{"formula": "non-crystalline InGaZnO4 formed by cooling at 270 kelvin per picosecond", "case": "Zn atom (bonded to 4 O; to 3 O without the defect; 3.68 Å from the defect) at interstitial H (charge -1; as a hydroxyl; nearest metals Zn at 2.4 Å, Ga at 2.4 Å, Ga at 2.8 Å, Ga at 3.4 Å and Ga at 3.6 Å)", "xc": "r²SCAN", "remark": "such values missed their lab check; a learned potential made the glass; metals trap two of the electrons, and in HSE06 such forms are almost never as stable as charge +1; includes a lasting rearrangement of the glass", "⁶⁷Zn NMR quadrupolar coupling parameter C_Q [MHz]": 41.3, "asymmetry η_Q of the quadrupole coupling tensor": 0.11}
{"formula": "amorphous oxide with a metal composition of In:Ga:Zn = 1:1:2", "case": "Zn atom (bonded to 4 O; 3.59 Å from the defect) at interstitial H (charge +1; as a hydroxyl; nearest metals Zn at 2.3 Å, Zn at 2.5 Å, Ga at 2.5 Å, In at 2.9 Å and Ga at 3.0 Å)", "xc": "HSE06 on r2SCAN geometries", "remark": "such values missed their lab check; a learned potential made the glass; the sign means little, as η is near 1", "⁶⁷Zn NMR quadrupolar coupling parameter C_Q [MHz]": -23.9}
{"formula": "a-In-Zn-O (cation ratio In:Zn = 1:5)", "case": "Zn atom (bonded to 4 O; 3.43 Å from the defect) at an O vacancy holding one H (charge -1; as H on metal; the missing O was bonded to 3 In; nearest metals In at 2.1 Å, In at 2.1 Å, In at 2.3 Å, In at 3.5 Å and Zn at 3.5 Å)", "xc": "r²SCAN", "remark": "such values missed their lab check; a learned potential made the glass; it may ionize in a larger cell; metals trap two of the electrons, and in HSE06 such forms are almost never as stable as charge +1", "⁶⁷Zn NMR quadrupolar coupling parameter C_Q [MHz]": 29.2, "asymmetry η_Q of the quadrupole coupling tensor": 0.20}
{"formula": "amorphous In-Ga-Zn oxide (In:Ga:Zn = 3:1:2)", "case": "Zn atom (bonded to 4 O; 3.39 Å from the defect) at an O vacancy holding two H (charge +2; as one H on metal and a hydroxyl; the missing O was bonded to 2 In and 1 Ga; nearest metals In at 2.1 Å, In at 2.4 Å, Ga at 2.4 Å, Ga at 3.2 Å and Zn at 3.5 Å)", "xc": "HSE06 on r2SCAN geometries", "remark": "such values missed their lab check; a learned potential made the glass; the sign means little, as η is near 1", "⁶⁷Zn NMR quadrupolar coupling parameter C_Q [MHz]": -27.9}
{"formula": "a-Ga-Zn-O (cation ratio Ga:Zn = 1:2)", "case": "Zn atom (bonded to 4 O at 1.94 to 1.99 Å), pristine structure from quench run 1", "xc": "r2SCAN with semicore states", "remark": "such values missed their lab check; a learned potential made the glass", "⁶⁷Zn NMR quadrupolar coupling parameter C_Q [MHz]": -13.2}
{"formula": "a-In-Zn-O (cation ratio In:Zn = 1:3)", "case": "Zn atom (bonded to 4 O at 1.93 to 2.04 Å) (the higher in coupling of 2 such), pristine structure from quench run 4", "xc": "HSE06 on r2SCAN geometries", "remark": "such values missed their lab check; a learned potential made the glass", "⁶⁷Zn NMR quadrupolar coupling parameter C_Q [MHz]": 22.8}
{"formula": "amorphous In-Ga-Zn oxide (In:Ga:Zn = 1:1:4)", "case": "Zn atom (neighbours O at 1.91, 1.96, 1.96 and 2.15 Å; nearest metal Zn at 2.87 Å; 2.56 Å from the defect) at interstitial H (charge +1; as a hydroxyl; nearest metals Zn at 2.5 Å, Zn at 2.5 Å, Zn at 2.6 Å, Zn at 2.7 Å and Ga at 3.2 Å)", "xc": "r²SCAN", "remark": "such values missed their lab check; a learned potential made the glass", "⁶⁷Zn NMR quadrupolar coupling parameter C_Q [MHz]": -21.5, "asymmetry η_Q of the quadrupole coupling tensor": 0.89}
{"formula": "amorphous oxide with a metal composition of In:Ga:Zn = 1:3:6", "case": "Zn atom (bonded to 4 O; 2.70 Å from the defect) at interstitial H (charge +1; as a hydroxyl; nearest metals Zn at 2.5 Å, Zn at 2.7 Å, In at 2.7 Å, Zn at 2.7 Å and Ga at 2.8 Å)", "xc": "LAK on r2SCAN geometries", "remark": "such values missed their lab check; a learned potential made the glass; includes a lasting rearrangement of the glass", "⁶⁷Zn NMR quadrupolar coupling parameter C_Q [MHz]": -21.8}
{"formula": "amorphous oxide with a metal composition of In:Ga:Zn = 1:2:1", "case": "Zn atom (bonded to 5 O at 2.01 to 2.10 Å), pristine structure from quench run 3", "xc": "r²SCAN", "remark": "such values missed their lab check; a learned potential made the glass", "⁶⁷Zn NMR quadrupolar coupling parameter C_Q [MHz]": 17.6, "asymmetry η_Q of the quadrupole coupling tensor": 0.20}
{"formula": "a-In-Zn-O (cation ratio In:Zn = 1:1)", "case": "Zn atom (bonded to 4 O at 1.92 to 2.03 Å) (the lower in coupling of 2 such), pristine structure from quench run 3", "xc": "r²SCAN", "remark": "such values missed their lab check; a learned potential made the glass", "⁶⁷Zn NMR quadrupolar coupling parameter C_Q [MHz]": -12.5, "asymmetry η_Q of the quadrupole coupling tensor": 0.79}
{"formula": "amorphous oxide with a metal composition of In:Ga:Zn = 4:1:1", "case": "Zn atom (bonded to 4 O at 1.92 to 2.04 Å), pristine structure from quench run 4", "xc": "HSE06 on r2SCAN geometries", "remark": "such values missed their lab check; a learned potential made the glass", "⁶⁷Zn NMR quadrupolar coupling parameter C_Q [MHz]": 24.2}
{"formula": "amorphous oxide with a metal composition of In:Ga:Zn = 1:3:2", "case": "Zn atom (bonded to 4 O; 3.45 Å from the defect) at interstitial H (charge -1; as a hydroxyl; nearest metals Zn at 2.5 Å, In at 2.7 Å, Ga at 2.8 Å, In at 2.8 Å and In at 3.0 Å)", "xc": "r²SCAN", "remark": "such values missed their lab check; a learned potential made the glass; metals trap two of the electrons, and in HSE06 such forms are almost never as stable as charge +1; includes a lasting rearrangement of the glass", "⁶⁷Zn NMR quadrupolar coupling parameter C_Q [MHz]": -30.2, "asymmetry η_Q of the quadrupole coupling tensor": 0.71}
{"formula": "amorphous oxide with a metal composition of In:Ga:Zn = 5:1:6", "case": "Zn atom (with a share of the trapped electrons; neighbours O at 1.97, 2.04 and 2.05 Å; nearest metal In at 2.73 Å; 5.01 Å from the defect) at interstitial H (charge -1; as a hydroxyl; nearest metals Zn at 2.3 Å, In at 2.6 Å, In at 2.8 Å, Zn at 2.9 Å and In at 2.9 Å)", "xc": "LAK on r2SCAN geometries", "remark": "such values missed their lab check; a learned potential made the glass; it may ionize in a larger cell; metals trap two of the electrons, and in HSE06 such forms are almost never as stable as charge +1; the sign means little, as η is near 1", "⁶⁷Zn NMR quadrupolar coupling parameter C_Q [MHz]": -10.1, "asymmetry η_Q of the quadrupole coupling tensor": 0.97}
{"formula": "amorphous In-Ga-Zn oxide (In:Ga:Zn = 2:3:1)", "case": "Zn atom (bonded to 5 O; 3.86 Å from the defect) at an O vacancy holding one H (charge -1; as H on metal; the missing O was bonded to 1 In, 2 Ga and 1 Zn; nearest metals Zn at 1.5 Å, Ga at 1.8 Å, Ga at 2.1 Å, Zn at 2.6 Å and In at 3.6 Å)", "xc": "HSE06 on r2SCAN geometries", "remark": "such values missed their lab check; a learned potential made the glass; metals trap two of the electrons, and in HSE06 such forms are almost never as stable as charge +1; the sign means little, as η is near 1", "⁶⁷Zn NMR quadrupolar coupling parameter C_Q [MHz]": 19.0}
{"formula": "a-In-Zn-O (cation ratio In:Zn = 1:2)", "case": "Zn atom (bonded to 4 O; 3.77 Å from the defect) at interstitial H (charge -1; as H on metal; nearest metals Zn at 1.6 Å, In at 2.3 Å, In at 2.5 Å, Zn at 2.8 Å and In at 3.1 Å)", "xc": "LAK on r2SCAN geometries", "remark": "such values missed their lab check; a learned potential made the glass; the structure isn't a minimum in HSE06; usually not the lowest form at this charge; includes a lasting rearrangement of the glass", "⁶⁷Zn NMR quadrupolar coupling parameter C_Q [MHz]": -14.2}
{"formula": "amorphous oxide with a metal composition of In:Ga:Zn = 2:1:1", "case": "Zn atom (bonded to 4 O at 1.90 to 2.08 Å), pristine structure from quench run 3", "xc": "HSE06 on r2SCAN geometries", "remark": "such values missed their lab check; a learned potential made the glass", "⁶⁷Zn NMR quadrupolar coupling parameter C_Q [MHz]": -25.4}